Simulation summary

formula  functional  remark  highest zone-center phonon frequency [cm⁻¹]
CuAu-ordered AlAs2Ga  RPBE+D3  without LO-TO splitting  368